Simulation summary

α-cristobalite SiO2(101) surface with 4.9 single silanol groups per nm², surface O atom (bonded to Si, and to Sb of the adsorbate; 0.4 Å below the adsorbate-free surface's top heavy atom) beside the adsorbed product of the step O-H* + SbBr3 → O-SbBr2* + HBr, coverage 0.61 per nm²
functional: r²SCAN+rVV10
remark: the product may have lower forms
bond length O-Si: 1.60 Å
bond length O-Sb (to the adsorbate): 1.93 Å